Computed values

r²SCAN gives TiCoB in P-62m a G-modulus of 179.2 GPa and an E-modulus of 434 GPa.
r²SCAN gives Mo4TcSi3 in I4/mcm a G-modulus of 120 GPa and an E-modulus of 313 GPa.
r²SCAN predicts that LiGaGe2N4 in I-4 has a G-modulus of 103 GPa and an E-modulus of 257 GPa.
r²SCAN predicts that YBiO2Se in Cmcm has a G-modulus of 34 GPa and an E-modulus of 90 GPa.
r²SCAN gives TiAuAl in I4mm a G-modulus of 62 GPa and an E-modulus of 163 GPa.
r²SCAN predicts that Ti6Fe6H in P4/mmm has a G-modulus of 67 GPa and an E-modulus of 168 GPa.
r2SCAN+rVV10 gives Hf2Te3 in R-3 a G-modulus of 40 GPa and an E-modulus of 100 GPa.
r²SCAN predicts that Fe2Ni in P-3m1 has a G-modulus of 61 GPa and an E-modulus of 166 GPa.
r²SCAN gives SrHoNiH5 in P21/m a G-modulus of 38 GPa and an E-modulus of 96 GPa.
r2SCAN+U predicts that CaV4O10 in Pmm2 has a G-modulus of 36 GPa and an E-modulus of 90 GPa.
r²SCAN gives Cs4CuCdSnAs in P21/m a G-modulus of 4.6 GPa and an E-modulus of 12.3 GPa.
r2SCAN+rVV10 gives thiospinel CoRh2S4 a G-modulus of 52 GPa and an E-modulus of 134 GPa.
r²SCAN gives Rb7Pb7O9(BO3) in R3 a G-modulus of 11 GPa and an E-modulus of 27 GPa.
r²SCAN gives LiCoPd2Be14 in P3m1 a G-modulus of 121 GPa and an E-modulus of 283 GPa.
r²SCAN gives Li2SiN4S in I-4 a G-modulus of 97 GPa and an E-modulus of 234 GPa.
GGA-PBEsol gives La3GaO6 in R-3 a G-modulus of 36 GPa and an E-modulus of 97 GPa.